First-principles data

r2SCAN-D4//ωB97X-D3(BJ) predicts that the gas-phase dissociative electron attachment e⁻ + RuCpH → RuCp⁻ + H (remark: not checked against measurements; a ground state's spin is unsure) has a thermochemical threshold energy at 0 K of 2.55 eV.
r2SCAN+rVV10 predicts that one H2O molecule in amorphous Al2SiO5 (at one cell's bottleneck, centred 1.8 Å from the nearest atom of the undisturbed glass, closest contact H to O 1.56 Å) (remark: a learned potential made the glass; bonds of the glass change; for the intact gas, which may also react with the glass) has a length of the hop over the barrier of 1.2 Å, a largest net move of an atom of the glass in the hop over the barrier of 1.1 Å, a barrier of that single hop from its shallower side (at coarser settings) of 0.19 eV and a barrier of that single hop from its deeper side (at coarser settings) of 1.39 eV.
r2SCAN meta-GGA predicts that a regular C-C bond with added O near the interface of SiO2 on the polar faces of 4H-SiC (model 4) (Si-face (0001) 4H-SiC under study at interface 1 with SiO₂, defect depth 1.1 Å in the 4H-SiC) (remark: one site in one model; the defect moves or rebonds away from this site; not checked against measurements) has a passivation reaction energy (negative if exothermic) exchanging atoms with O2 molecules (Fermi level at mid-gap of 4H-SiC) of -1.59 eV and a passivation reaction energy (negative if exothermic) from H2O, releasing H2 (Fermi level at mid-gap of 4H-SiC) of 0.90 eV.
rev-vdW-DF2//r2SCAN+rVV10 gives the reaction S (adatom) + Ge (top layer) → S (top layer) + Ge (adatom) (incorporation of an adatom) on bare germanium (001) wafer surface, 2×1 reconstructed (2.56 nm² surface cell) (remark: not checked against measurements) an incorporation energy (negative if favourable) of -0.24 eV.
DFT-LDA gives wurtzite GaN with Sc on 33.3% of the cation sites ((0001) film at -3% biaxial strain, one quasi-random Ga32Sc16N48 cell, single domain) (remark: the same calculation in r2SCAN+rVV10 missed its lab check) a piezoelectric constant d33,f of a clamped film (along its normal) of 2.68 pm/V.
RPBE//r2SCAN+rVV10 predicts that the reaction O-H* + SiMe3(NMe2) → O-SiMe3* + HNMe2 (first ligand exchange) on OH-terminated β-Ga₂O₃(010) with 5.8 terminal OH/nm² plus 5.8 bridging OH/nm² (1.37 nm² surface cell) (remark: not checked against measurements) has an adsorption energy before reaction (negative if bound) of 0.11 eV and a reaction energy (from the separated reactants to the separated products) of -0.41 eV.
r2SCAN+rVV10 predicts that a 3-layer stack of MoSi2N4 in AbBcBbA BcCaCcB CbBaBbC stacking (site order: bottom to top, uppercase = anion) has a spacing between the facing atomic planes of layers 1 and 2 (from the bottom) of 2.994 Å and a spacing between the facing atomic planes of layers 2 and 3 (from the bottom) of 2.897 Å.
RPBE on rescaled r2SCAN geometries gives a free-standing 1.78 nm thick (11-20) film of Os (P63/mmc) (13 atomic layers, 300 K, current along [1-100]) (remark: not checked against measurements; the relaxation wasn't fully converged; functionals differ widely on its moments) a ballistic conductance per width (Fermi level shifted by -0.2 eV) of 13.8 G₀/nm, a ballistic conductance per width (Fermi level shifted by -0.1 eV) of 14.3 G₀/nm, a ballistic conductance per width (Fermi level shifted by +0.1 eV) of 15.7 G₀/nm and a ballistic conductance per width (Fermi level shifted by +0.2 eV) of 16.2 G₀/nm.
r2SCAN on HSE06 geometries gives substitutional Os on the Ga site in monoclinic InGaZnO₄ (P2/m) (Ga/Zn order: rows, defect charge: +2, electron spin S: 1/2, approx. point group: Cs) a net spin on all the Ga atoms of 0.00 electrons, a net spin on all the In atoms of 0.01 electrons, a net spin on all the O atoms of 0.34 electrons, a net spin on all the Os atoms of 0.64 electrons and a net spin on all the Zn atoms of 0.01 electrons.
transition-state theory on optB88-vdW//r2SCAN+rVV10 predicts that the reaction Ru(EtCp)2 → C14H17Ru* + H* (by C-H scission; Ru(EtCp)2 = bis(ethylcyclopentadienyl)ruthenium) at a full inhibitor layer of (dimethylamino)trimethylsilane (bound by SiMe3(NMe2) → SiC5H14N* + ½ H2; 1.9 per nm²), less one molecule per cell, on clean ruthenium (0001) surface (in-plane cell area 1.57 nm², pressure of the gas 10 Pa) (remark: not checked against measurements; an unconfirmed saddle; with estimated vibrations) has a log10 of the reverse rate constant in s⁻¹ (250 °C) of 9.8 and a log10 of the reaction probability per collision (250 °C) of 0.0.
r2SCAN meta-GGA gives substitutional Nb on the Si site in β-Si₃N₄ (total magnetization (μB): 1 for q = -2, 0 for q = -3) (remark: one charge is never the lowest (negative U); one charge would lose its carrier to a band) a mass-weighted displacement ΔQ between the charge states (-2/-3) of 5.73 amu^½ Å and a largest displacement of an atom between the charge states (-2/-3) of 0.76 Å.
r2SCAN+rVV10 predicts that Si(110), each top Si atom capped by one H, after adsorption of 4.8 HCl nm⁻² (1.25 nm² surface cell) (remark: a rebuilt layer, which a real surface needn't reach; this method missed its lab check on level shifts) has a highest occupied level of the slab's upper half (relative to vacuum) of -5.69 eV and a lowest unoccupied level of the slab's upper half (relative to vacuum) of -4.34 eV.
r2SCAN+rVV10 predicts that an N atom (bonded to N, and to Ru of the surface) of intact adsorbed N2O on clean (110)-oriented RuAl surface (surface concentration Γ = 1.00 nm⁻²) (remark: at best metastable, as a reacted form is lower) has a bond length N-N of 1.21 Å, a bond length N-Ru (to the surface) of 1.88 Å and a height above the adsorbate-free surface's top heavy atom of 2.0 Å.
ωB97M-V//PBE0-D3(BJ) predicts that gaseous ReI (remark: a ground state's spin is unsure) has a ground-state spin multiplicity of 7.
r2SCAN on HSE06 geometries predicts that a Ge vacancy in rutile GeO₂ (charge -1, spin 1/2, about Cs symmetry, nucleus: O with 2 Ge at 1.76 to 1.77 Å, 2.24 Å from the atom with the most spin, mean of 2 alike) (remark: the state is in doubt; in a test radical the isotropic part was over 25% off the all-electron value) has an isotropic ¹⁷O hyperfine coupling a of -52.2 MHz and an axial ¹⁷O hyperfine coupling b (A∥ = a + 2b) of -9.35 MHz.
HSE06 hybrid DFT gives near-interface W_Ga plus H in an a-HfO₂/a-InGa₃Zn₂O₈ stack (1.5 Å deep in a-InGa₃Zn₂O₈, measured from interface 1) (remark: one site in one model) a net spin moment (charge state 0) of 2 μB and a largest Hirshfeld spin of one atom, on W (charge state 0) of 1.49 μB.